First-principles data

Formula; Space group; System; Method; Remark; Result
Ni2MoMgC; P4/mmm; -; PBEsol+SOC; -; "near-Fermi-level density of states (DOS, window half-width ≈ 0.2 eV) 0.850 states/eV per atom; largest on-site spin moment 0.591 Bohr magnetons; largest single-atom μ_orb (magnitude) 0.037 Bohr magnetons"
IrSbS; P2_13; at the lattice parameters of CoSbS; HSE06 hybrid DFT; -; computed smallest direct gap 2.377 eV
calcium orthostannate (Ca2SnO4); Pbam; -; DFT (PBEsol); -; "lowest zone-center optical phonon frequency (negative if imaginary) 103.9 1/cm; average lattice thermal conductivity at 300 K 9.991 W/mK; average lattice thermal conductivity of the isotopically pure crystal at 300 K 10.15 W/mK"
InTiSb; P4/nmm; -; PET-OMat-S (machine-learned potential); -; "G_VRH 20.52 GPa; Young's modulus (Voigt–Reuss–Hill average) 56.46 GPa; elastic stiffness coefficient c11 94.73 GPa; elastic stiffness coefficient c12 91.35 GPa; elastic stiffness coefficient c13 44.19 GPa; elastic stiffness coefficient c33 134.6 GPa"
L12 Co3Ti; Pm-3m; (110) plane strained biaxially by -2.4%; LAK; doubtful; "near-Fermi-level density of states (DOS, window half-width ≈ 0.2 eV) 0.697 states/eV per atom; Fermi velocity averaged over the Fermi surface 3.001 10⁵ m/s; electron spin polarization in an energy window around EF -91.18 %; largest on-site spin moment 1.444 Bohr magnetons"
Na4SeS; Pmmn; 2 + 2 superlattice; DFT (PBEsol); -; elastic Debye temperature θD 307.4 K
Mg5Pd; P-62m; -; BEEF-vdW; -; computed energy band gap 0.00 eV
CaAlSb; I4/mmm; -; DFT (PBEsol); without LO-TO splitting; maximum zone-center phonon frequency (no LO-TO splitting) 246 1/cm
Ga2Mn2YC; P4/mmm; -; DFT-LDA; -; magnetic moment per atom 0.26 Bohr magnetons per atom
Al2CuV; P4/mmm; -; DFT (PBEsol); without LO-TO splitting; maximum zone-center phonon frequency (no LO-TO splitting) 391 1/cm
stannite copper zinc germanium sulfide; I-42m; -; r2SCAN meta-GGA; -; atomic volume 18.5 Å^3/atom
Y2Cu2GeSn; P3m1; -; DFT (PBEsol); doubtful; room-temperature resistivity 26.1 uOhm cm
Al2GaBN4; Pm; -; r²SCAN+SOC; -; computed smallest direct gap 3.487 eV
InCuCd2S4; I-42m; -; r2SCAN meta-GGA; -; "lowest zone-center optical phonon frequency (negative if imaginary) 61.50 1/cm; average lattice thermal conductivity at 300 K 8.061 W/mK; κ_lat ⊥ c at 300 K 8.021 W/mK; lattice thermal conductivity κL along c at 300 K 8.141 W/mK; average lattice thermal conductivity of the isotopically pure crystal at 300 K 8.184 W/mK"
Sr4SbAs; Cmcm; -; r²SCAN+SOC; -; atomic volume 35.4 Å^3/atom
GaHgBr4; P-1; 4.5 GPa; evGW0@PBEsol; -; computed energy band gap 4.00 eV